DFT-HSE06 gives a chlorine-on-oxygen substitution (3-fold site) in SrTi2Nb2O6 (strontium titanium niobium oxide) [Cmmm, No. 65] (on 1 of 18 sublattice sites) (remark: doubtful: it includes the strain energy of another functional's geometry) a substitution energy of 2.99 eV.

BLYP gives a neutral germanium vacancy (4-fold site) in La2NbIr4Ge3 (lanthanum niobium iridium germanide) [P-4m2, No. 115] (30-atom simulation cell, with respect to the elemental phases) (remark: doubtful: it includes the strain energy of another functional's geometry) a formation energy of 1.94 eV.

HSE06+D3(BJ) predicts that a chlorine-on-iodine substitution in ZrIBr2 [Ama2, No. 40] (on 1 of 8 sublattice sites) (remark: doubtful: the cells may differ in a second way, such as a distortion that only some of them made, so their differences needn't come from the stated change) has a density of states within about 0.4 eV of the Fermi level of 0.044 states/eV per atom.

MACE-MPA-0 (machine-learned potential) gives KSrSb [P63/mmc] a bulk modulus of 23 GPa.